Calculated properties

Q: What does DFT-HSE06 give for an Ir-on-Zr substitution in monoclinic zirconium oxide (charge 0, spin 1/2, about C1 symmetry, nucleus: Zr with 7 O at 2.06 to 2.32 Å, 3.36 Å from the atom with the most spin) (remark: hardly checked against measurements for such a metal; the isotropic part is numerically unsure by about 3 MHz; the isotropic part lacks core polarization)?
A: The principal ⁹¹Zr hyperfine value (smallest in size) is -9.51 MHz, the principal ⁹¹Zr hyperfine value (middle in size) is -9.85 MHz and the principal ⁹¹Zr hyperfine value (largest in size) is -12.8 MHz.